Computed values

- amorphous SiO2 with 4.1 OH per nm², reaction O-[C8H11O2Si]* + Hf(NMe2)4 → O-Hf(NMe2)3* + [C8H11O2Si]NMe2 (Hf(NMe2)4 = tetrakis(dimethylamido)hafnium) at a full inhibitor layer of trimethoxy(phenyl)silane (bound by SiPh(OMe)3 + H* → SiC8H11O2* + CH4O; 2.1 per nm²), less one molecule per cell,, 1.45 nm² cell: HSE06-D3(BJ)//r²SCAN+rVV10 (remark: not checked against measurements; from a constrained structure, not a true saddle; one patch of a glass that a learned potential made; the reference layer relaxed to a lower form; the slab has a lower form) transition-state energy referenced to the reactants at infinite separation 0.21 eV, activation barrier from the adsorbed state 1.35 eV
- bare Ru(0001), reaction Ru(tmm)(CO)3 → Ru(tmm)(CO)2* + CO* (Ru(tmm)(CO)3 = tricarbonyl(trimethylenemethane)ruthenium) at a full inhibitor layer of methanesulfonic acid (bound by MeSO3H → CH3SO3* + ½ H2; 5.7 per nm²), 1.57 nm² cell: rev-vdW-DF2//r²SCAN+rVV10 (remark: not checked against measurements; a structure isn't fully relaxed; an inhibitor lifts off the surface, over an unknown barrier; from a constrained structure, not a true saddle; includes a rearrangement of the surface; the inhibitors move aside, over an unknown barrier) transition-state energy referenced to the reactants at infinite separation 4.42 eV, activation barrier from the adsorbed state 4.75 eV, change in transition-state energy on inhibition, inhibited minus uninhibited, most favourable site on each surface 7.76 eV
- pristine W(110), reaction [C5H13O2Si]* + Hf(OtBu)4 → OtBu* + [C5H13O2Si]Hf(OtBu)3* (Hf(OtBu)4 = tetrakis(tert-butoxo)hafnium) at a full inhibitor layer of trimethoxy(propyl)silane (bound by Si(nPr)(OMe)3 → SiC5H13O2* + CH2O* + ½ H2; 2.0 per nm²), 1.48 nm² supercell: r²SCAN+rVV10 (remark: not checked against measurements; from a constrained structure, not a true saddle) transition-state energy referenced to the reactants at infinite separation 4.46 eV, activation barrier from the adsorbed state 5.53 eV
- pristine Mo(110), reaction Hf(MeCp)2Me(OMe) → Hf(MeCp)2(OMe)* + Me* (Hf(MeCp)2Me(OMe) = methoxo(methyl)bis(methylcyclopentadienyl)hafnium), 1.12 nm² supercell: rev-vdW-DF2//r²SCAN+rVV10 (remark: r2SCAN+rVV10 missed its lab check on barriers) transition-state energy referenced to the reactants at infinite separation -1.44 eV